Computed values

r2SCAN+rVV10 gives a surface Zn atom (bonded to 4 O; 1.2 Å below the adsorbate-free surface's top heavy atom; one of 4 alike) beside reacted SiH2Cl2 (split into ClH2Si (on O) and Cl (on Zn)) on hydroxylated wurtzite ZnO(0001), with 5.6 bridging OH per nm² (coverage 0.92 per nm²) (remark: the slab has an unscreened polarization field; other products may be lower) a distance from Zn to its nearest bonded O neighbour of 1.96 Å and a longest Zn-O bond distance of 2.01 Å.